a single Ag adatom on monolayer WS2 under 3% of biaxial tension
functional: HSE06//r2SCAN+rVV10
remark: the same calculation in r2SCAN+rVV10 missed its lab check on barriers
hopping barrier along the easiest diffusion direction: 0.045 eV

(Ca, W)-codoped t-ZrO2 (P42/nmc) with dopants on 6.25% and 6.25% of cation sites, respectively, σ = 0, single SQS configuration, Zr28Ca2W2O64
functional: r2SCAN+rVV10
mean net Bader charge of W: 3.13 e

clean (111) surface of iridium, surface Ir atom (bonded to 9 Ir, and to O of the adsorbate; 0.1 Å above the adsorbate-free surface's top heavy atom) beside the adsorbed product of the step AlMe2(OiPr) → AlMe(OiPr)* + Me*, coverage = 0.98/nm2
functional: r2SCAN on r2SCAN+rVV10 geometries
remark: the product may have lower forms
ground-state partial charge on Ir from Bader analysis: 0.14 e
final-state Bader charge of Ir, including the core-hole charge: -0.02 e

the gas-phase protolysis MoO(OH)2Cl2 + H2O → MoO(OH)3Cl + HCl
functional: ωB97X-D3(BJ)
length of the new molybdenum–oxygen bond in the first reaction product: 1.87 Å
Mayer bond index for the Mo-O bond formed in the first product: 1.03
Hirshfeld partial charge on the Mo atom of the first product: 0.99 e
length of the new hydrogen–chlorine bond in the second reaction product: 1.28 Å
second-product Mayer bond order for the newly created H–Cl bond: 0.99

gas-phase dissociation SbCl2(OSiMe3) → SbCl(OSiMe3) + Cl
functional: r2SCAN-D4//ωB97X-D3(BJ)
remark: not checked against measurements
BDE(0 K): 3.55 eV

Si diffusion along the Σ5 (001) twist grain boundary in bcc W
functional: DFT (PBEsol)
remark: the same calculation in r2SCAN missed its lab check
silicon interstitial or interstitialcy migration barrier in the [310] direction: 1.85 eV
silicon interstitial or interstitialcy migration barrier in the [-130] direction: 1.85 eV

S_O near the amorphous HfO2/MoS2 monolayer heterointerface, interface 1, depth 6.0 Å into a-HfO2, 3 hafnium neighbors
functional: HISS
remark: one site in one model; the same calculation in HSE06 missed its lab check
U_eff (q = +1): -1.24 eV

ZrSiO4 (I41/amd), F on O's site next to interstitial H, charge -1, spin 1/2, about C1 symmetry, nucleus: Zr with 7 O at 2.19 to 2.35 Å and 1 F at 2.30 Å, with the most spin
functional: DD-PBE0 on HSE06 geometries
remark: hardly checked against measurements for such a metal; the orbital term is left out, and may be large; the isotropic part lacks core polarization
⁹¹Zr dipolar hyperfine term T (A∥ = a_iso + 2T): 24.1 MHz

niobium carbide (Fm-3m), Au diffusion by exchange with a vacancy, substituting for Nb, as a complex with a vacant Nb site
functional: optB86b-vdW on r2SCAN geometries
remark: the same calculation in r2SCAN missed its lab check; an upper bound
activation energy of diffusion at a fixed vacancy concentration: 2.35 eV

a 4-atom Nb cluster on bare α-Al2O3(0001), unreacted with the surface
functional: r2SCAN+rVV10
remark: this method missed its lab check; the flat form isn't level
relative energy of the upright or heaped isomer with respect to the flat-lying isomer: 0.97 eV

B-doped silica glass with B/Si = 4/15 (simulated as Si30B8O72), reaction B-O + HCl → B-Cl + H-O of one molecule with one B-O bond, at one 1.37 Å bond of the attacked BO3 unit, selected for low transition-state energy, the leaving O bridging 1 B and 1 Si at an angle of 130°
functional: transition-state theory on r2SCAN+rVV10
remark: not checked against measurements; the glass is a bond-switching model; may be several orders of magnitude too high; the attacked bond doesn't fully break; no tunnelling or back reaction
lg k at 25 °C (rate constant k in s⁻¹, reactant molecule already beside the bond): -2.5
log10 per-bond rate (s⁻¹, equilibrated with 1 bar of gas, 25 °C): -2.6

vanadium in place of an tantalum atom in amorphous TaC, averaged over sites
functional: r2SCAN meta-GGA
remark: a learned potential made the glass
QB(V): 1.26 e
V_Bader(V): 10.3 Å³
μ(V): 0.4 μ_B
shortest interatomic distance from V: 2.04 Å

gas-phase reaction e + TaCl4(NH2) → NH2⁺ + TaCl4 + 2e
functional: CCSD(T)//ωB97X-D3(BJ)
remark: not checked against measurements
thermochemical threshold at 0 K: 14.80 eV

tetragonal (P42/nmc) Hf0.5Zr0.5O2 with Y on 6.25% of the cation sites and H on 3.12% of the anion sites, stress-free, one quasi-random Hf15Zr15Y2O62H2 cell
functional: r2SCAN meta-GGA
remark: the same calculation in r2SCAN+rVV10 missed its lab check; the tetragonal cell has distorted in this method
energy referenced to the polar Pca21 structure: 41.5 meV per formula unit

rutile germanium dioxide (P42/mnm), Tc on the Ge site, charge 0, spin 3/2, about D2h symmetry, nucleus: Ge with 6 O at 1.86 to 1.91 Å, 3.46 Å from the atom with the most spin, mean of 4 alike
functional: HSE06 hybrid DFT
⁷³Ge quadrupolar coupling constant: 20.2 MHz
asymmetry parameter of the electric-field-gradient (EFG) tensor: 0.59
site spin magnetisation (Voronoi-cell integration): 0.003 electrons
net s-electron spin within the atom's projector augmented-wave sphere: 0.001 electrons
atomic p spin population ρp (PAW sphere): 0.002 electrons
d-orbital spin population in the atom's PAW sphere: 0.001 electrons

c-CeO2(111) (fluorite, Fm-3m, free-standing slab, 5 cation layers), double-sided HF adsorption, 5 per side per 51 Å² cell
functional: one-shot HSE06 on r2SCAN+rVV10 orbitals and geometries
remark: this method missed its lab check; some molecules are loosely bound and turn easily; sensitive to the arrangement of H; the k-mesh can miss a band edge
IE from the bulk valence band edge (two-face mean): 8.59 eV

isolated Y atom dissolved in a-SiO2 (OH:Si = 1:6), EF − E_VBM = Eg/2
functional: HSE06 on r2SCAN geometries
remark: not checked against measurements; the glass is a bond-switching model
minimum-energy charge state q: 1 e

Co replacing Si at the (114)[1-10] STGB in C11b WSi2, one segregated atom for every 0.82 nm² of boundary
functional: DFT (PBEsol)
remark: not checked against measurements
lowest segregation energy, referenced to a substitutional site in bulk WSi2 (negative values favour segregation): -2.68 eV

Al(CH3)3* → Al(CH3)2* + CH3* over Rh(111) precovered with acetylacetonate at 1.9 nm⁻², 1.57 nm² cell, acac: acetylacetonate
functional: rev-vdW-DF2
remark: this method missed its lab check on clean surfaces' barriers
TS energy vs. gas-phase reactant: -1.88 eV

a-Ga-Zn-O (cation ratio Ga:Zn = 1:1), O atom (bonded to 4 Zn; 3.58 Å from the defect) at an O vacancy (charge +2; the missing O was bonded to 1 Ga and 2 Zn; nearest metals Ga at 2.3 Å, Zn at 2.4 Å, Zn at 2.9 Å, Ga at 2.9 Å and Ga at 3.1 Å)
functional: LAK on r2SCAN geometries
remark: such values missed their lab check; a learned potential made the glass
C_Q(¹⁷O): 1.72 MHz

C substituting for O, with extra H, close to the interface of amorphous Al2O3 with bixbyite-type In2O3(001), 6.2 Å away from interface 1, within the bixbyite In2O3
functional: HSE06 hybrid DFT
remark: one site in one model; the passivant doesn't stay bonded at the defect; its depth differs with its charge
net spin magnetic moment in charge state +7: 0.00 μ_B

aqueous-phase scission of the Si-N linkage of the cluster Si(NHSiH3)(OH)2-NHSiH3 (model for Si3N4) by HO2⁻, keeping the anion's O-O bond unbroken, 3 added explicit waters, c(etchant) = 1 mol/L, along the associative path
functional: LC-ωPBE-D3(BJ)/SMD//B3LYP-D4
remark: this method missed its lab check
ΔGRC relative to isolated reactants (T = 25 °C): -7.5 kJ/mol
activation free energy from the separated reactants to the first transition state (Si–O bond formation) at 25 °C: 35.3 kJ/mol
Gibbs free energy of the first intermediate (adduct) relative to the separated reactants at 25 °C: 17.7 kJ/mol
Gibbs free energy of the second transition state (H transfer) relative to the separated reactants at 25 °C: 51.7 kJ/mol
Gibbs free energy of the second intermediate (adduct) relative to the separated reactants at 25 °C: 29.4 kJ/mol
free energy at 25 °C of the third activated complex (cleavage of the Si-N bond) with the separated reactants taken as zero: 34.6 kJ/mol

Zr(NMe2)4 adsorbed on Si(111), with one Cl on each top Si atom, adsorbed without dissociation, 0.87/nm²
functional: HSE06-D3//r2SCAN+rVV10
remark: not checked against measurements; the gap nearly closes, so it's sensitive to the cell and method
adsorbate binding energy Eb (more negative = stronger binding): -0.68 eV

stibnite Sb2S3 (Pnma), In on Sb's site, on the 4c site with 5 S neighbours at a mean 2.70 Å
functional: r2SCAN+rVV10 with HSE06 band edges
remark: such peaks were too low in GaN
peak emission energy Eem for hole capture at charge -2 (if radiative): 0.96 eV